Computed values

crystal & symmetry & system & theory & formation energy [eV] \\
\hline
Ba$_{2}$YbReO$_{6}$ & #225 & V$_{\mathrm{O}}^{×}$ defect, 40-atom supercell, referenced to the pure elements & DFT-PBEsol & 5.69 \\